Computed values

Compound  Space group  Case  Functional  Remark  Result
polar orthorhombic (Pca21) ZrO₂ with Sr on 3.12% of the cation sites and compensating vacancies on 1.56% of the O sites  -  relaxed lattice parameters and positions (zero stress), one Zr₃₁SrO₆₃ SQS, no configurational averaging  DFT-PBEsol  not checked against measurements  average ion-clamped dielectric constant ε∞ 5.44
a-InGaZnO (In:Ga:Zn = 1:3:6)  -  Zn atom (bonded to 4 O; 2.38 Å from the defect) at interstitial H (charge -1; as a hydroxyl; nearest metals Zn at 2.4 Å, Ga at 2.4 Å, Zn at 2.6 Å, Ga at 2.9 Å and Zn at 3.2 Å)  DFT-r2SCAN  not checked against measurements; a learned potential made the glass; it may ionize in a larger cell; metals trap two of the electrons, and in HSE06 such forms are almost never as stable as charge +1; without the cell's charged background, about 0.2 eV higher per unit of positive charge; with the core hole its sign may differ  Zn 1s binding energy shift in the initial-state approximation, relative to the Zn mean in the pristine film -0.22 eV; ΔEB(Zn 1s, initial state) with respect to the same site in the defect-free cell -0.09 eV
B-precovered Mo(110) (23.2 B per nm²) with adsorbed N₂  -  surface cell area 1.12 nm²  rev-vdW-DF2  -  net Bader charge of the adsorbate -2.71 e; adsorption-induced work function change -0.21 eV; maximum harmonic vibrational wavenumber of the adsorbate 1007 1/cm
gallium mononitride  -  Mn_{Ga}, charge 0, spin 2, about C3v symmetry, nucleus: Ga with 4 N at 1.93 to 1.96 Å, 3.19 Å from the atom with the most spin, mean of 6 alike  DD-PBE0 on HSE06 geometries  the sign means little, as η is near 1  e²qQ/h for ⁶⁹Ga 4.38 MHz
tetragonal ditantalum silicide  I4/mcm, No. 140  Cl_{Si}  DFT-r2SCAN  not checked against measurements  formation energy relative to the most stable Cl site in the extreme Ta-rich limit, where a native defect has zero formation energy 0.00 eV; formation energy relative to the most stable Cl site in the extreme Si-rich limit, where a native defect has zero formation energy 3.15 eV; formation energy relative to the most stable Cl site, at the midpoint of the chemical potential range 0.00 eV
Mg + Y system (two neutral atoms in free space)  -  lowest electronic state found, relative to the separated-atom limit  scalar-relativistic MP2  not checked against measurements  E_int at R = 1.2 Å 48.85 eV; E_int at R = 1.3 Å 34.25 eV; E_int at R = 1.4 Å 24.31 eV; E_int at R = 1.6 Å 12.59 eV; E_int at R = 2.4 Å 1.641 eV; E_int at R = 2.8 Å 0.317 eV
4H-carborundum  P6₃mc, No. 186  Pd_{Si}, Si_h site, net magnetic moment 1 μB when the charge is +1 and 2 μB when it is 0  DFT-HSE06  such values missed their lab check  emission FWHM at 0 K for electron capture in charge state +1 0.34 eV; emission bandwidth at 0 K for hole capture by a center of charge 0 0.33 eV
single Ta atom on free-standing ML 1H-MoTe₂ with one empty Te column  -  at the relaxed adatom position  r²SCAN+rVV10  this method missed its lab check  distance from the sheet's mid-plane 1.63 Å
otherwise bromine-terminated Si(001) 2x1 surface  -  reaction GeH4(g) → GeH3* + H* (dissociative adsorption) at the two atoms of one dimer (bare Si and bare Si), 2.36 nm² surface cell  transition-state theory on HSE06-D3(BJ)//r²SCAN+rVV10 with a CCSD(T) cluster correction  r2SCAN+rVV10 missed its lab check on barriers  log10 of the reaction rate per free site in s⁻¹ from the gas at 1 Torr and 400 °C 3.8; log10 of the reaction rate per free site in s⁻¹ from the gas at 1 Torr and 600 °C 3.6; log10 of the reaction rate per free site in s⁻¹ from the gas at 1 Torr and 800 °C 3.5; log10 of the reaction rate per free site in s⁻¹ from the gas at 1 Torr and 1000 °C 3.5; log10 k (s⁻¹) for barrier crossing from the adsorbed state, 400 °C 9.8; log10 k (s⁻¹) for barrier crossing from the adsorbed state, 600 °C 10.4
hydroxylated α-cristobalite SiO₂(101) with 4.9 single silanols per nm²  -  reaction O-AlMe(OiPr)* + NH3 → O-Al(NH2)(OiPr)* + CH4 (co-reactant's ligand exchange; following O-H* + AlMe2(OiPr) → O-AlMe(OiPr)* + CH4; the grafted Al is bonded to one O and one OH of the surface), 1.63 nm² surface cell  r²SCAN+rVV10  -  ZPE shift of the forward reaction barrier, from the adsorbed state -0.17 eV; change in the transition-state energy on including ZPE, versus separated reactants -0.05 eV; change in zero-point energy on adsorption, before reaction 0.12 eV; zero-point vibrational energy (ZPVE) correction to the reaction energy between separated reactants and separated products 0.03 eV
clean Ru(0001)  -  reaction HfCp(NMe2)3 → C11H22HfN3* + H* (by C-H scission; HfCp(NMe2)3 = (cyclopentadienyl)tris(dimethylamido)hafnium) at a full inhibitor layer of 1-hexyne (bound by BuCCH → C6H9* + ½ H2; 6.3 per nm²), 1.57 nm² supercell  rev-vdW-DF2//r²SCAN+rVV10  not checked against measurements; from a constrained structure, not a true saddle  ΔETS (vs. separated reactants) 8.44 eV; activation energy Ea referenced to the adsorbed state 8.97 eV; ETS(inhibited) − ETS(uninhibited), each at its best site 10.77 eV
amorphous Si3N4 with 4.3 NH2 and 4.3 NH per nm²  -  In atom (in C2H6In; bonded to 2 C, and to 2 N of the surface) of reacted InMe3 (split into C2H6In (on N) and CH3 (on Si)), coverage 0.86 per nm²  PBEsol ΔSCF on r²SCAN+rVV10 geometries  not checked against measurements; one small patch, and a learned potential made the glass; the surface is metastable, as it has a lower form; other products may be lower  XPS chemical shift of In 3d5/2 referenced to In bound to 3 C in gaseous In(CH3)3 -1.54 eV
germanium  -  As_{Ge}-As_{Ge} associate, at the measured lattice, charge 0, atom: As with 3 Ge at 2.42 Å, part of the defect  DFT-r2SCAN  -  ground-state Bader charge of As -0.40 e
gas-phase ion-pair formation e⁻ + GeMe3(NHMe) → GeMe2(NHMe)⁺ + CH3⁻ + e⁻  -  -  B2GP-PLYP-D3(BJ)//ωB97X-D3(BJ)  not checked against measurements  thermochemical threshold Eth(0 K) 9.03 eV
amorphous In-Ga-Zn oxide (In:Ga:Zn = 3:1:1)  -  O atom (bonded to 3 In and 1 Ga; to 2 In and 1 Ga without the defect; 2.35 Å from the defect) at interstitial H (charge -1; as H on metal; nearest metals Ga at 1.6 Å, Ga at 2.1 Å, Ga at 3.1 Å, In at 3.2 Å and In at 3.2 Å)  DFT-r2SCAN  not checked against measurements; a learned potential made the glass; usually not the lowest form at this charge; without the cell's charged background, about 0.2 eV higher per unit of positive charge; with the core hole its sign may differ  O 1s binding energy shift in the initial-state approximation, relative to the O mean in the pristine film -0.38 eV; ΔEB(O 1s, initial state) with respect to the same site in the defect-free cell -0.09 eV
the gas-phase dissociation ZnEt2(NH3)⁺ → ZnEt(NH3) + C2H5⁺  -  -  ωB97M-V//ωB97X-D3(BJ)  not checked against measurements  dissociation energy at 0 K 3.68 eV
InP (F-43m) with Se on 3.7% of the P sites (7.3×10²⁰ cm⁻³)  -  periodic array of neutral dopants, at the undoped r2SCAN+rVV10 lattice, no spin-orbit coupling  LAK on r²SCAN geometries  the same calculation in HSE06 missed its lab check  increase in the optical gap ΔEg,opt (undoped host, rigid bands, equal electron density) 0.924 eV; Drude effective mass of the dopant-free host with as many conduction electrons, modelled with rigid bands 0.302 m0; bare plasma energy for the same number of electrons in the rigid bands of the undoped host 1.82 eV
F adsorbed on clean Ir(111), coverage 5.2 nm⁻²  -  reaction 1/2 F2(g) → F(surface), 0.76 nm² surface cell  rev-vdW-DF2//r²SCAN+rVV10  r2SCAN+rVV10 missed its lab check  ΔEr averaged over coverage from 0 to this value -2.43 eV; interval-averaged reaction energy (coverage from 3.9/nm² to the current coverage) -2.40 eV
(100) TB in β-Ga₂O₃  -  -  DFT-r2SCAN  -  r_max of interstitial sites (site centre to nearest nucleus) 1.92 Å
amorphous Ga-Zn-O with Ga:Zn = 1:2  -  Ga atom (neighbours O at 1.79, 1.83, 1.92 and 1.93 Å; nearest metal Zn at 2.93 Å; 2.41 Å from the defect) at interstitial H (charge +1; as a hydroxyl; nearest metals Ga at 2.4 Å, Zn at 2.5 Å, Zn at 2.6 Å, Ga at 2.8 Å and Zn at 3.1 Å)  HSE06 ΔSCF on r²SCAN geometries  not checked against measurements; a learned potential made the glass; without the cell's charged background, about 0.2 eV higher per unit of positive charge  ΔEB(Ga 2p) with respect to the pristine-film Ga average 0.46 eV
a-InGaZnO (In:Ga:Zn = 1:1:4)  -  O atom (of a hydroxyl; neighbours Zn at 2.00 Å (which has 4 O), Zn at 2.03 Å (4 O), Zn at 2.08 Å (6 O); H at 1.002 Å; 1.0 Å from the defect) at interstitial H (charge +1; as a hydroxyl; nearest metals Zn at 2.4 Å, Zn at 2.4 Å, Zn at 2.5 Å, Zn at 2.7 Å and Zn at 2.8 Å)  DFT-r2SCAN  not checked against measurements; a learned potential made the glass; without the cell's charged background, about 0.2 eV higher per unit of positive charge; with the core hole its sign may differ  O 1s binding energy shift in the initial-state approximation, relative to the O mean in the pristine film 0.25 eV; ΔEB(O 1s, initial state) with respect to the same site in the defect-free cell 0.55 eV
Si(CH₃)₃-OSi(CH₃)₃ dissolved in water  -  before reaction begins at the bond denoted by the dash  ωB97M-V/SMD//B3LYP-D4  -  Si(central)–O(leaving) Wiberg index 0.73; central Si atomic charge (IAO) 1.59 e; IAO charge q(O) of the leaving atom -0.99 e; highest occupied molecular orbital (HOMO) energy -9.890 eV; lowest unoccupied MO energy (orbital may be spatially diffuse) 1.028 eV
bare α-Al2O3(0001)  -  ordered monolayer of the thiol C11H25NS (R-SH → RS* + H*, R = 11-aminoundecyl, H* on a surface anion), 2.56 molecules per nm², 1 per cell  optB88-vdW on rev-vdW-DF2 geometries  not checked against measurements  average reaction energy per adsorbate (uncoated surface and gas as reference, negative = favourable) -2.78 eV
gas-phase reaction Ca(NMe2)2 → CaH(NMe2) + MeN=CH2  -  -  ωB97M(2)//PBE0-D3(BJ)  not checked against measurements; the saddle lies below the separated products  single-step enthalpy barrier at 298 K 91.4 kJ mol⁻¹